DFT results

Compound & Method & Interfacial distance [angstrom] \\
\hline
rhodium(001) deposited on baddeleyite-type hafnium oxide (001) & r2SCAN+rVV10 & 1.60 \\
tin(100) deposited on hafnium germanate (112) & r2SCAN+rVV10 & 2.09 \\